Within r²SCAN, KLiOs2O6 [P63/mmc] is found to have an energy above competing phases of 30 meV/atom.
AuTe2I [Pmma] was studied in GGA-PBE, where its magnetic moment equals 0.00 μB/atom.
Na5NiO3Se [Pmc21] was studied in r²SCAN, where its formation energy equals -1.30 eV/atom.
Ni2NaTeO6 [C2] was studied in r2SCAN+rVV10, where its largest atomic moment equals 1.63 μB, its magnetisation equals 0.00 T and its lead of parallel spins over the best other order equals -3 meV per magnetic atom.